Calculated properties

crystal	symmetry	method	result
scandium monotelluride (20-21) surface	P63/mmc	r2SCAN+rVV10	γ_surf 0.80 J/m2
Cd5TeS4	I-4	DD-r2SCANH with spin-orbit coupling	E_g^dir − E_g (DD-r2SCANH) 0.00 eV